First-principles data

crystal	symmetry	case	method	remark	result	expt.
WRe2S3Se3	-	sheet	DFT (LDA)	doubtful	E_vac − E_VBM 4.69 eV	-
CsCl-type KI	-	-	DFT (PBE)	-	unit cell dimension a 4.332 Å; crystal density 3.390 g/cm^3; ⟨dNN⟩ 3.752 Å; minimum interatomic distance 3.752 Å	KI (Fm-3m): density = 3.07 g/cm³
BiSnSbTe4	R3m	-	rev-vdW-DF2	-	Hill shear modulus 21.32 GPa; Young's modulus E in the Hill approximation 52.75 GPa; elastic modulus C11 69.97 GPa; elastic modulus C12 17.10 GPa; elastic modulus C13 23.19 GPa	-
ordered Zr0.5Hf0.5O2	P2_1/m	-	DFT (PBE)	-	calculated electronic band gap 4.51 eV	-
Pb3Se2Te	C2/m	Bi(Se) defect, substituted fraction x = 1/10	DFT (PBE)	-	calculated widest band gap in the vicinity of the Fermi level 0.273 eV; calculated E_gap (HOMO-LUMO) 0.000 eV	-
lautite (CuAsS)	Pnma	(010) surface, 7.7 Å film	DFT (r2SCAN)	-	density of electronic states g(E) within roughly 0.2 eV on either side of the Fermi level 0.295 states/eV per atom	-
FeLaSi	P4/nmm	neutral V(La) defect, 24-site supercell, all Δμ = 0 relative to the elemental phases	DFT (PBEsol)	-	E_form 3.26 eV	-
ordered Cd0.5Zn0.5Br2	C2/m	-	PET-OMAD-S+D3(BJ) (machine-learned potential)	-	lowest q = 0 optical phonon frequency ν_opt (minus sign if imaginary) 53.59 cm⁻¹	-